Simulation summary

[PBEsol ΔSCF on r²SCAN+rVV10 geometries] diamond(111), with one H on each top C atom, C atom (in C6H18HfN3; bonded to 3 H and N; one of 6 alike) of the adsorbed product of the step C-H* + Hf(NMe2)4 → C-Hf(NMe2)3* + HNMe2, adsorbed at an areal density of 1.14/nm² (remark: its lab check passed, but had no case like this; the product may have lower forms): BE(C 1s) relative to E_vac of the surface prior to adsorption (single-line experimental calibration) = 290.28 eV, C 1s BE shift from the substrate signal = 1.91 eV
[r²SCAN ΔSCF on r²SCAN+rVV10 geometries] hydroxylated (010) surface of β-Ga2O3 with OH densities of 5.8 nm⁻² (terminal) and 5.8 nm⁻² (bridging), C atom (in C2H6GaO; bonded to 3 H and Ga) of the adsorbed product of the step O-GaMe2* + N2O → O-GaMe(OMe)* + N2 (earlier: GaMe3 binds at O-H and loses Me as CH4), adsorbed at an areal density of 0.73/nm² (remark: its lab check passed, but had no case like this; the product may have lower forms): BE(C 1s) relative to E_vac of the surface prior to adsorption (single-line experimental calibration) = 289.68 eV
[r²SCAN+rVV10] hydroxylated m-ZrO2(001) (7.5 μ-OH per nm²), band of the O-H stretch of OH bonded to two Zr (3 modes per cell) at the reacting site before the step O-H* + MoO2Cl2 → O-MoO2Cl* + HCl, cell area 1.1 nm²: ⟨d⟩ of the stretching bonds = 0.961 Å, k∥ (Cartesian, interatomic, along the bond) = 49.5 eV/Å²
[r2SCAN meta-GGA] amorphous ternary oxide containing indium and gallium in a mole ratio of 1 to 5, Ga atom (neighbours O at 1.83, 1.83, 1.86 and 1.95 Å; nearest metal Ga at 2.75 Å; 3.12 Å from the defect) at an O vacancy (charge +2; the missing O was bonded to 3 Ga; nearest metals Ga at 2.2 Å, Ga at 2.6 Å, Ga at 2.9 Å, Ga at 3.1 Å and Ga at 3.1 Å) (remark: such values missed their lab check; a learned potential made the glass): C_Q(⁷¹Ga) = 19.6 MHz, ηQ = 0.34
[r²SCAN+rVV10] otherwise clean InAs(110), reaction Cl* + H* → HCl(g) (recombinative desorption) at two bonded surface atoms (In-Cl and As-H), 1.57 nm² cell: q_Bader of the reacting As atom at the TS = -0.71 e, q_Bader of the reacting In atom at the TS = 0.91 e, q_Bader of the reacting H atom at the TS = 0.18 e, q_Bader of the reacting Cl atom at the TS = -0.53 e
[r2SCAN meta-GGA] H-saturated 4H-SiC(0001) in which each topmost Si carries one H, recoil ejection of H from the surface, outward normal impulse on an outermost hydrogen atom bound to 1 surface silicon atom, 0.98 nm² simulation cell at 0 K (remark: not checked against measurements): energy to remove a neutral H atom to infinity without relaxation = 3.94 eV
[LAK on r²SCAN geometries] amorphous In-Ga-Zn oxide (In:Ga:Zn = 3:1:2), nearest metal to an H on metal at interstitial H (charge -1) (remark: such values missed their lab check, which had only other elements; a learned potential made the glass; some sites include a lasting rearrangement of the glass; most sites probably have a lower form): mean abs(C_Q) of ¹¹⁵In over 10 sites where the atom is In = 327 MHz, minimum magnitude of the ¹¹⁵In quadrupolar coupling constant C_Q over 10 In sites = 180 MHz, magnitude of the ¹¹⁵In NQCC C_Q, highest of 10 In-occupied sites = 571 MHz, 1σ scatter of absolute ¹¹⁵In C_Q values over 10 sites occupied by In = 127 MHz, ⟨abs(C_Q)⟩ of ¹¹⁵In over 4 sites bonded to 4 O and 1 H = 321 MHz, ⟨abs(C_Q)⟩ of ¹¹⁵In over 6 sites bonded to 5 O and 1 H = 330 MHz
[B3LYP-D4/C-PCM] TS2 of the aqueous Si(OSiH3)F2-OSiH3 + F⁻ reaction (Si–O cleavage, cluster model of SiO2), 4 further explicit waters, etchant at 1 mol/L, associative path; at this point: Si-O forms: distance between the central Si and the leaving O = 1.703 Å, magnitude of the imaginary frequency ν‡ = 68 cm-1, forming Si–O bond distance = 2.911 Å, angle between the forming bond and the leaving-group bond = 77 °
[r²SCAN-D4/SMD//B3LYP-D4] the aqueous cleavage of the Si-Ge bond of SiH-Ge at a corner of a ten-atom cage cut from silicon and capped with H, as on a (111) face, with Si elsewhere (a cluster model of SiGe) by HF2⁻, 3 further explicit waters, etchant at 1 mol/L, associative path (remark: this method missed its lab check; the change with temperature is unreliable; rough, as its top isn't a saddle; ωB97M-V's barriers for Ge and SiGe are far above those from measured etch rates): lg(k/s⁻¹) per bond from Eyring theory at 80 °C and c(etchant) = 1 mol/L = -2.6
[r²SCAN + T-matrix and Boltzmann transport] sapphire (alumina), Bi replacing Al, charge +2, no free-carrier scattering, 1e20 defects/cm³ (remark: this method missed its lab check on dopants that give free carriers; the defect's scattering is probably a little low): mode-averaged phonon-defect scattering rate at ν = 2 THz = 6.6 ns⁻¹, mode-averaged phonon-defect scattering rate at ν = 3 THz = 140 ns⁻¹, mode-averaged phonon-defect scattering rate at ν = 4 THz = 510 ns⁻¹, mode-averaged phonon-defect scattering rate at ν = 6 THz = 120 ns⁻¹, mode-averaged phonon-defect scattering rate at ν = 8 THz = 140 ns⁻¹, mode-averaged phonon-defect scattering rate at ν = 12 THz = 180 ns⁻¹
[rev-vdW-DF2] Hf(CpH) adsorbed on Hf/N-terminated HfN(100) (remark: this method missed its lab check; some starts fell apart, so it may be short-lived): E_form (ref. Hf(s), CH4(g), H2(g)) = 5.49 eV
[r²SCAN+rVV10] amorphous SiO2 slab carrying 4.1 F atoms per nm² of surface, etch step (*O)SiF3 + H(g) → *OH + SiF3(g) (H• breaking the last Si-O back bond, from the O side; once the site has reacted with 1 HF), site Si initially bonded to F (1.56 Å), F (1.57 Å), F (1.57 Å) and O (1.61 Å), breaking the 1.61 Å bond, 1.45 nm² cell (remark: one patch of a glass that a learned potential made; one site of one small amorphous model; the surface is metastable, as it has a lower form): ZPE correction to the reactant adsorption energy = 0.03 eV, ZPE contribution to the overall reaction energy (reactants and products both separated) = 0.21 eV
[r²SCAN with semicore states] amorphous In-Zn oxide (In:Zn = 2:1), O atom (bonded to 2 In and 2 Zn at 2.00 to 2.23 Å), defect-free, quenched sample 3 (remark: such values missed their lab check; a learned potential made the glass; the sign means little, as η is near 1): ¹⁷O QCC (C_Q) = -1.29 MHz
[ωB97X-D3(BJ)] the reactant complex of the gas-phase abstraction Rh(cod)Cp + Br → Rh(cyclo[CH2CH2CHCHCH2CHCHCH])Cp + HBr, doublet; cod: 1,5-cyclooctadiene: scissile C–H bond distance = 1.10 Å, MBO of the C–H bond that breaks in the reaction = 0.92, separation of the bromine and hydrogen atoms between which the reaction forms a bond = 2.78 Å, MBO(Br–H) for the bond formed during the reaction = 0.00
[collision-limit rate theory on PW6B95-D3(BJ)//ωB97X-D3(BJ)] ligand-exchange pathway from Ni(CH2CHCH2)2 + Ga(CH3)3 to Ni(CH2CHCH2)(CH3) + Ga(CH2CHCH2)(CH3)2 in the gas phase (remark: not checked against measurements; no saddle was found, and the real rate may be far lower): upper limit to log₁₀ k at 100 °C (high-pressure limit, k in cm³ molecule⁻¹ s⁻¹) = -28.0, upper limit to log₁₀ k at 200 °C (high-pressure limit, k in cm³ molecule⁻¹ s⁻¹) = -23.6, upper limit to log₁₀ k at 300 °C (high-pressure limit, k in cm³ molecule⁻¹ s⁻¹) = -20.7, upper limit to log₁₀ k at 400 °C (high-pressure limit, k in cm³ molecule⁻¹ s⁻¹) = -18.7
[r²SCAN with semicore states] amorphous In-Ga-Zn-O (In:Ga:Zn = 2:1:2), Zn atom (bonded to 5 O at 1.98 to 2.49 Å), defect-free quenched configuration #6 (remark: such values missed their lab check; a learned potential made the glass): C_Q (e²qQ/h) of ⁶⁷Zn = 27.6 MHz
[rev-vdW-DF2] (OH + H)/Si(100)-(2×1) with one pair on every dimer and all pairs oriented alike along the row, band of the rock of CH3 bonded to C (mixed with the C-C stretch of CH3 bonded to C; N-C stretch of CH2 bonded to C and N; the 2nd highest in wavenumber of 3 such; one mode per cell) at the reacting site after the step O-H* + Hf(NEtMe)4 → O-Hf(NEtMe)3* + HNEtMe, cell area 1.2 nm² (remark: not checked against measurements; the product may have lower forms): IR intensity per cell from the dynamic dipole normal to the surface = 25 km/mol
[HISS] Si_2O≡Si dangling bond near the Si(001)/Al2O3 interface, 0.6 Å into the Si from interface 1, the upper (001) face of Si against Al2O3, total charge -1, reaction: Si-H → H in one of that atom's back bonds (remark: one path at one site in one model; a carrier stays in the bands, so the reacting atoms have another charge; the same calculation in HSE06 missed its lab check): forward energy barrier = 2.27 eV, reverse barrier = 0.14 eV, EFS − EIS = 2.13 eV
[HSE06 hybrid DFT] monoclinic HfO2 (space group P21/c, #14), Lu_Hf–F_O center, most stable geometry for each charge state (remark: not checked against measurements): ΔE^f (q = 0, hydrostatic, ΔV/V0 = -1.5%) = 94 meV, ΔE^f (q = 0, hydrostatic, ΔV/V0 = +1.5%) = -96 meV, change in defect formation energy at -2% biaxial strain in the (001) plane for charge state 0 = 158 meV, change in defect formation energy at +2% biaxial strain in the (001) plane for charge state 0 = -166 meV, strain-induced shift in formation energy for charge state q = 0, uniaxial stress along [100], ε = -1% = 34 meV, strain-induced shift in formation energy for charge state q = 0, uniaxial stress along [100], ε = +1% = -38 meV
[r²SCAN+rVV10] vitreous SnO2, one triplet O2 molecule, static structure, most stable location in one simulation box, center-to-nearest-atom distance in undisturbed glass: 2.67 Å, shortest O···O contact: 2.63 Å (remark: a learned potential made the glass; the search can miss sites where the gas takes an electron or reacts): QTAIM charge of the molecule = -0.06 e, spin population on the molecule normalised to that of the free molecule = 0.98, guest molecule bond length = 1.225 Å, maximum host-atom displacement = 0.10 Å, glass deformation energy E_def = 0.04 eV
[r²SCAN ΔSCF] amorphous ternary oxide containing indium and gallium in a mole ratio of 2 to 1, Ga atom (with a share of the trapped electrons; neighbours O at 1.86, 1.87 and 1.99 Å; nearest metal In at 2.64 Å; 4.09 Å from the defect) at interstitial H (charge -1; as a hydroxyl; nearest metals In at 2.5 Å, Ga at 2.6 Å, In at 2.6 Å, In at 2.7 Å and In at 3.3 Å) (remark: not checked against measurements; a learned potential made the glass; metals trap two of the electrons, and in HSE06 such forms are almost never as stable as charge +1; without the cell's charged background, about 0.2 eV higher per unit of positive charge): Ga 2p core-level shift (CLS) from the mean Ga binding energy in the pristine film = -0.87 eV
[DD-PBE0] interstitial oxygen in low-density amorphous InGaZnO4 (5.53 g/cm³) (remark: a learned potential made the glass; not checked against measurements; it may sooner change its charge at most sites; a lower hop is often missed): standard deviation over sites of the lowest single-hop barrier (charge 0, the O-O bond passes to another pair of O) = 0.22 eV
[r2SCAN meta-GGA] AlAs (space group F-43m, #216), biaxial tension, εxx = εyy, σzz = 0, z ⊥ (111): ΔV/V0 at 12% biaxial strain = 19.8 %, ΔV/V0 at 14% biaxial strain = 23.4 %, ΔV/V0 at 16% biaxial strain = 27.0 %, ΔV/V0 at 18% biaxial strain = 30.7 %, ΔV/V0 at 20% biaxial strain = 34.4 %, ΔV/V0 at 22% biaxial strain = 38.2 %
[r²SCAN-D4//ωB97X-D3(BJ)] the reactant complex of the gas-phase protolysis TiCpCl3 + HCOOH → Ti(HCOO)Cl3 + CpH, singlet (remark: not checked against measurements): H(298 K) − ΣH(free reactants, 298 K) = -28.4 kJ/mol
[r²SCAN+rVV10] α-PbO2-type TiO2 with 1 C substituted for Ti per 16 formula units, unstressed P1 phase (remark: not checked against measurements; the α-PbO2-type cell's phonons weren't tested): shortest crystallographic axis length = 4.564 Å, length of the second-longest cell vector = 4.884 Å, largest unit cell length = 5.484 Å, volume per formula unit = 30.56 Å3, maximum displacement d_max from ideal sites = 1.16 Å
[binary-encounter-Bethe (BEB) theory on Hartree-Fock orbitals with an ωB97M-V threshold] gaseous SbH2Cl, name: chlorodihydridoantimony (remark: this method missed its lab check): total electron ionization (EI) cross-section maximum = 8.53 Å²
[HSE06 on r²SCAN geometries] amorphous ternary oxide containing indium and zinc in a mole ratio of 1 to 5, O atom (bonded to 4 Zn; 2.96 Å from the defect) at an O vacancy holding two H (charge 0; as two H on metals; the missing O was bonded to 2 In and 2 Zn; nearest metals Zn at 1.9 Å, In at 2.2 Å, In at 2.5 Å, Zn at 2.7 Å and Zn at 3.6 Å) (remark: such values missed their lab check; a learned potential made the glass; the sign means little, as η is near 1): ¹⁷O QCC (C_Q) = 1.16 MHz
[HSE06-D3(BJ)//r²SCAN+rVV10] a-Si2N2O (1.7 NH2 nm⁻², 3.4 OH nm⁻², 3.4 NH nm⁻²), etch step (*NH)2(*O)Si(OH) + HCl(g) → (*NH)2SiCl(OH) + *OH (HCl breaking the Si-O back bond), Si site, starting coordination 2 O (1.62, 1.66 Å) + 2 N (1.70, 1.73 Å), rupture of the 1.66 Å bond, lateral cell area 1.18 nm² (remark: r2SCAN+rVV10 missed its lab check on barriers; a higher saddle may lie on the way; a proton is already shared or passed in the adsorbed state; its edge-sharing tetrahedra may be unusually reactive; one patch of a glass that a learned potential made; one site of one small amorphous model; the saddle covers only a later part of the step; the surface is metastable, as it has a lower form): activation energy from the adsorbed state = 1.84 eV
[r2SCAN meta-GGA] ZrN (space group Fm-3m, #225), Pd replacing Zr at the metal-centered coherent twin boundary (cations on the twin plane), (111), (remark: not checked against measurements; the reference site may not be converged; a lower structure may be missing): segregation energy at the site closest to the fault plane (negative = bound) = 0.286 eV, segregation energy at the lowest-energy site near the fault (negative = bound) = 0.211 eV, change in fault energy per 1% of sites, estimated for a dilute random solid solution = 14.4 mJ/m²
[rev-vdW-DF2] SiH2Cl2* → SiH2Cl* + Cl* step on Si-terminated NiSi2(111) at a CO precoverage of 7.8 nm⁻², surface cell area 1.15 nm² (remark: the layer has a lower arrangement that the search missed; counts from the reactant's rearranged layer; the top may be too high, as its layer is in a higher form than the reactant's; the layer is metastable): transition-state Cl–Si bond length for the bond being broken = 2.17 Å, ν‡ (magnitude of the imaginary frequency, fixed slab) = 148 cm-1, Q_ads^TS (Bader, net) = -0.21 e, zero-point energy contribution to the forward activation barrier = -0.06 eV
[DFT (PBEsol)] clean (0001) surface of ruthenium, band of the symmetric Ru-Mo stretch of Mo bonded to two Cl and four Ru (mixed with the symmetric Mo-Cl stretch of Cl bonded to Mo and Ru; one mode per cell) at the reacting site after the step MoCl3* → MoCl2* + Cl* (earlier: MoCl5 dissociates at its bond to Cl, then the fragment gives Cl to the face), cell area 1.0 nm² (remark: such values missed their lab check in r2SCAN+rVV10; other bonds also changed, which the equation doesn't show; the product may have lower forms): harmonic normal-mode frequency = 315 cm-1
[r2SCAN meta-GGA] amorphous In-Ga-Zn oxide (In:Ga:Zn = 5:1:6), In atom (bonded to 6 O; 3.95 Å from the defect) at an O vacancy holding one H (charge -1; as H on metal; the missing O was bonded to 3 In and 1 Ga; nearest metals In at 2.2 Å, In at 2.6 Å, Ga at 2.7 Å, In at 2.8 Å and In at 3.3 Å) (remark: not checked against measurements; a learned potential made the glass; it may ionize in a larger cell; metals trap two of the electrons, and in HSE06 such forms are almost never as stable as charge +1; without the cell's charged background, about 0.2 eV higher per unit of positive charge; with the core hole its sign may differ): initial-state ΔBE(In 1s) vs. the In mean in the defect-free film = -0.29 eV, defect-induced initial-state shift in the In 1s binding energy of the same atom = -0.04 eV